Computed values

| Formula | System | Functional | Remark | Result |
|---|---|---|---|---|
| gaseous Mo(CO)(NH3)⁻ | quartet, anion of: ammine(carbonyl)molybdenum | B2GP-PLYP-D3(BJ)//ωB97X-D3(BJ) | - | electronic energy of the sextet relative to the quartet 0.29 eV |
| MoBr on Si-terminated tetragonal MoSi2(112) | - | rev-vdW-DF2 | - | shortest bond from adsorbate Mo to surface Si 2.48 Å; shortest bond from adsorbate Mo to surface Mo 3.23 Å; Mo-Br bond length within the adsorbate 2.43 Å |
| splitting of Si(OH)3-OSiH3 (model cluster for SiO2) at its Si–O bond by the OH⁻ anion together with the N(CH3)4⁺ cation in aqueous medium | 1 M pre-complexed etchant, +3 explicit H2O, associative route | ωB97M-V/SMD//B3LYP-D4 | this method missed its lab check | gas-phase electronic part of the Gibbs energy barrier at 25 °C 30.1 kJ/mol; continuum solvation part of the Gibbs energy barrier at 25 °C 17.0 kJ/mol; zero-point part of the Gibbs energy barrier at 25 °C -0.5 kJ/mol; thermal enthalpy part of the Gibbs energy barrier at 25 °C -3.4 kJ/mol; entropic (-TΔS) part of the Gibbs energy barrier at 25 °C 9.3 kJ/mol |
| an adlayer of atomic N on Al-terminated NiAl(100) | 1.0 nm² cell | harmonic free energies on RPBE//rev-vdW-DF2 | not checked against measurements; rough, and ignores reactions; a lower bound, as no denser layer was counted | equilibrium coverage (200 °C, under 10 Pa of N2) 12.1 per nm²; equilibrium coverage (300 °C, under 10 Pa of N2) 12.1 per nm²; equilibrium coverage (400 °C, under 10 Pa of N2) 10.0 per nm² |
| interstitial F in amorphous In-Zn oxide (In:Zn = 1:3) | Fermi level at the conduction band minimum, against ½F2 | DD-PBE0 | a learned potential made the glass; not checked against measurements | standard deviation over sites of the formation energy (charge -1) 0.20 eV |
| wurtzite GaN | Hf at the Ga position (HfGa), defects of charge +1 at 1 × 10²⁰ cm⁻³, no scattering by free electrons or holes | r2SCAN + T-matrix and Boltzmann transport | this method missed its lab check on dopants that give free carriers; the defect's scattering is probably a little low | mean phonon-defect scattering rate from the force-constant change alone (1 THz) 0.066 ns⁻¹; mean phonon-defect scattering rate from the force-constant change alone (1.5 THz) 0.34 ns⁻¹; mean phonon-defect scattering rate from the force-constant change alone (2 THz) 1.1 ns⁻¹; mean phonon-defect scattering rate from the force-constant change alone (3 THz) 6.4 ns⁻¹; mean phonon-defect scattering rate from the force-constant change alone (4 THz) 27 ns⁻¹; mean phonon-defect scattering rate from the force-constant change alone (6 THz) 12 ns⁻¹ |
| OH-terminated amorphous Al2O3 (7.2 OH nm⁻²) | reaction OH* + Hhfac → hfac* + H2O (Hhfac = hexafluoroacetylacetone (enol)), 10 Pa gas pressure, 1.11 nm² cell | transition-state theory on ωB97M-V//r2SCAN+rVV10 | r2SCAN+rVV10 missed its lab check on sticking probabilities; no saddle was found; one patch of a glass that a learned potential made; the slab has a lower form; with estimated vibrations | log10 of the net rate per site in s⁻¹, ignoring competing reactions (150 °C) 3.1; log10 of the net rate per site in s⁻¹, ignoring competing reactions (250 °C) 2.8; log10 of the net rate per site in s⁻¹, ignoring competing reactions (350 °C) 2.6; log10 of the net rate per site in s⁻¹, ignoring competing reactions (450 °C) 2.4 |
| gaseous tris(acetylacetonato)rhodium (Rh(acac)3) | O atom (bonded to C and Rh; one of 6 alike), isolated-molecule calculation | HSE06 ΔSCF on r2SCAN+rVV10 geometries | its lab check passed, but lacked some of these elements | core-level O 1s binding energy (from the vacuum level, calibrated to one measured line) 536.75 eV; core-level O 1s binding-energy shift (relative to O bonded to 2 H in gaseous H2O) -3.15 eV |
| a single Rh adatom on W(211) | - | transition-state theory on RPBE with PBEsol's prefactor | the same calculation in r2SCAN+rVV10 missed its lab check on barriers | rate per path of hopping in the second easiest direction (25 °C) 1.1e-09 s⁻¹; rate per path of hopping in the second easiest direction (100 °C) 1.9e-05 s⁻¹; rate per path of hopping in the second easiest direction (250 °C) 1.3 s⁻¹; rate per path of hopping in the second easiest direction (400 °C) 620 s⁻¹ |
| layered hexagonal GaN, held flat, with Zr substituted on 12.5% of cation sites and 4.17% of cation sites left vacant for charge compensation | fully relaxed, single Ga40Zr6N48 SQS | DFT-LDA | not checked against measurements | lattice constant a 3.333 Å; lattice constant c 4.661 Å |
| bare InP(110) | etch step *InF + F2(g) → *InF-F + F (on 1 P) (F2 splitting its F-F bond; once the site has reacted with 1 F2), 1.47 nm² cell | ωB97M-V//r2SCAN+rVV10 | not checked against measurements; a barrierless path may exist; a higher saddle may lie on the way; a lower path may exist; the saddle covers only a later part of the step | activation barrier (from the start of the path) 0.13 eV; transition-state energy (relative to the separated reactants) -5.85 eV |
| monolayer WS2 with an adsorbed Ta_4 cluster | best structure from the search, no reaction with the substrate | GGA-PBEsol | the same calculation in r2SCAN+rVV10 missed its lab check; rests on an intact structure that is metastable against reacting with the surface | binding energy per atom against isolated adatoms (positive if bound) 3.06 eV; energy to detach one atom as an isolated adatom 4.23 eV; energy per atom relative to the bulk metal 3.09 eV; binding energy per atom against free atoms (positive if bound) 5.84 eV |